{"formula": "cubic La (111)/Cs2SnCl6 (111) junction", "xc": "r²SCAN+rVV10", "shortest distance across [Å]": 2.94, "interface dipole [eV]": -0.13}
{"formula": "Nb (110)/YAlO3 (001) junction", "xc": "r²SCAN+rVV10", "shortest distance across [Å]": 2.04, "interface dipole [eV]": 1.79}